Calculated properties

When the Fe-S pair (Fe$_{\mathrm{Ga}}$–S$_{\mathrm{N}}$) in gallium nitride (charge 0, Cs symmetry, local vibrational mode: the highest of 3, mainly a stretch of Ga-S, in a phonon gap) is calculated with DFT (r2SCAN), the fractional contribution of the defect's sulfur atom to the kinetic energy of the mode is 0.75, the fractional contribution to the mode kinetic energy from a Ga neighbour 2.23 Å away from the S of the defect is 0.18, the fractional contribution to the mode kinetic energy from a Fe neighbour 2.25 Å away from the S of the defect is 0.03 and the angle between the c axis and the displacement of the defect S atom is 63 °.
We ran DFT (r2SCAN) on the Al-vacancy pair (Al$_{\mathrm{Y}}$–V$_{\mathrm{O}}$) in bixbyite yttrium oxide (charge -2, C1 symmetry, local vibrational mode: the 2nd highest of 2, mainly a stretch of O-Al) (remark: may lie within the host's longitudinal optical band) and found that its kinetic energy distribution (KED) fraction for the more strongly contributing of 2 O atoms located 1.83 Å from the defect Al is 0.44, its fractional contribution of the defect's aluminum atom to the kinetic energy of the mode is 0.13, its fractional contribution to the mode's kinetic energy from the smaller contributor of 2 oxygen atoms 1.83 Å from the defect's aluminum is 0.11 and its kinetic energy distribution (KED) fraction for one oxygen atom in the vicinity of the defect is 0.02.
We ran DFT (r2SCAN) on the F-Si pair (F$_{\mathrm{O}}$–Si$_{\mathrm{Ge}}$) in hexagonal germanium dioxide (charge +1, C1 symmetry, local vibrational mode: the 8th highest of 9, in a phonon gap) and found that its highest single-atom kinetic energy fraction of the mode among 3 O neighbors at 1.62 Å from the defect Si atom is 0.29, its mode kinetic energy fraction on O at 1.62 Å from the defect Si atom (2nd highest value among 3 such neighbors) is 0.23, its fraction of the mode's kinetic energy on an O atom 1.62 Å from the defect's Si (3rd largest fraction among 3 such atoms) is 0.13, its fractional contribution of the defect's silicon atom to the kinetic energy of the mode is 0.13, its fractional contribution of the defect's fluorine atom to the kinetic energy of the mode is 0.04 and its fractional contribution of a nearby germanium atom to the kinetic energy of the mode (greater of 2 such contributions) is 0.04.
We ran DFT (r2SCAN) on the Mg-H pair (Mg$_{\mathrm{Ga}}$–H$_{\mathrm{i}}$) in gallium arsenide (charge 0, Cs symmetry, local vibrational mode: the 4th highest of 5, mainly a stretch of As-Mg) (remark: the cell may be too small) and found that its fractional contribution of the defect's magnesium atom to the kinetic energy of the mode is 0.76, its fraction of the mode's kinetic energy on one As atom 2.51 Å from the defect Mg atom is 0.13, its kinetic energy distribution (KED) fraction for the more strongly contributing of 2 As atoms located 2.47 Å from the defect Mg is 0.05, its fractional contribution to the mode's kinetic energy from the smaller contributor of 2 arsenic atoms 2.47 Å from the defect's magnesium is 0.04 and its tilt of the defect Mg atom's oscillation direction away from ⟨111⟩ is 24 °.
When the Ca-N pair (Ca$_{\mathrm{Hf}}$–N$_{\mathrm{O}}$) in monoclinic hafnium oxide in P2$_1$/c, #14 (charge +3, at a 3-fold site of O, C1 symmetry, local vibrational mode: the 2nd highest of 2) is calculated with DFT (r2SCAN) (remark: the structure may be metastable in r2SCAN; may lie within the host's longitudinal optical band), the fractional contribution of the defect's nitrogen atom to the kinetic energy of the mode is 0.60, the fraction of the mode's kinetic energy on one O atom 1.39 Å from the defect N atom is 0.19, the fraction of the mode's kinetic energy on one O atom 1.42 Å from the defect N atom is 0.11 and the fraction of the mode's kinetic energy on one O atom 1.46 Å from the defect N atom is 0.03.
When the C-O pair (C$_{\mathrm{i}}$–O$_{\mathrm{i}}$) in 4H-silicon carbide (4H polytype, charge -1, Cs symmetry, local vibrational mode: the 2nd highest of 5 found about its light atoms) is calculated with DFT (r2SCAN), the fractional contribution to the mode kinetic energy from one C neighbor 1.41 Å from the defect's C is 0.63, the fractional contribution of the defect's carbon atom to the kinetic energy of the mode is 0.20, the kinetic energy distribution (KED) fraction for one silicon atom in the vicinity of the defect is 0.07, the fractional contribution to the mode kinetic energy from a Si neighbour 1.92 Å away from the O of the defect is 0.04, the fractional contribution of the defect's oxygen atom to the kinetic energy of the mode is 0.03 and the angle between the c axis and the displacement of the defect C atom is 47 °.
We ran DFT (r2SCAN) on the Sb-O pair (Sb$_{\mathrm{Si}}$–O$_{\mathrm{i}}$) in zincblende Si$_{0.5}$Ge$_{0.5}$ in F-43m, #216 (an ordered alloy, charge -1, Cs symmetry, local vibrational mode: the 4th highest of 8, mostly of atoms other than the defect's O) and found that its mode KE fraction on one Si at 1.75 Å from defect O (higher of 2 values) is 0.25, its fraction of the mode's kinetic energy on a Si atom 1.75 Å from the defect's O atom (smaller fraction of 2 such atoms) is 0.24, its kinetic energy distribution (KED) fraction for one silicon atom in the vicinity of the defect is 0.09, its kinetic energy distribution (KED) fraction for one germanium atom in the vicinity of the defect is 0.06 and its fractional contribution of the defect's oxygen atom to the kinetic energy of the mode is 0.03.
When the N-vacancy pair (N$_{\mathrm{O}}$–V$_{\mathrm{Zn}}$) in zinc oxide (charge -2, Cs symmetry, local vibrational mode: the 3rd highest of 3, in a phonon gap) is calculated with DFT (r2SCAN), the fractional contribution of the defect's nitrogen atom to the kinetic energy of the mode is 0.35, the mode KE fraction on one Zn at 1.90 Å from defect N (higher of 2 values) is 0.09, the fraction of the mode's kinetic energy on a Zn atom 1.90 Å from the defect's N atom (smaller fraction of 2 such atoms) is 0.09, the fractional contribution to the mode kinetic energy from a Zn neighbour 1.91 Å away from the N of the defect is 0.08, the kinetic energy distribution (KED) fraction for one oxygen atom in the vicinity of the defect is 0.07 and the angle between the c axis and the displacement of the defect N atom is 67 °.